Computed values

Within rev-vdW-DF2, the reaction Cu(hfac)(cod)* → Cu(hfac)* + cod* on Al-terminated θ-CuAl2(001) precovered with 1.6 hfac per nm² (1.83 nm² cell, cod: 1,5-cyclooctadiene, hfac: hexafluoroacetylacetonate) (remark: the barrier may be far too high, as the path may not begin at the reactant's lowest pose; the surface itself rearranges; the layer rearranges into a higher form than its reference, and a lower one may exist; further bonds break past the saddle) is found to have a Cu–C distance in the transition state, breaking bond of 3.60 Å, a modulus of the imaginary harmonic frequency of the transition structure on a rigid slab of 52 cm⁻¹ and an E_ZPE(TS) − E_ZPE(IS) of -0.05 eV.
Within rev-vdW-DF2, the reaction Cu(C2H4)* → Cu* + C2H4* on Al/Cu-terminated η2-CuAl(001) (axes b < c < a) is found to have a Cu–C distance in the transition state, breaking bond of 2.93 Å, a modulus of the imaginary harmonic frequency of the transition structure on a rigid slab of 37 cm⁻¹, a net charge on the adsorbate at the saddle point (Bader partitioning) of -1.61 e and an E_ZPE(TS) − E_ZPE(IS) of -0.02 eV.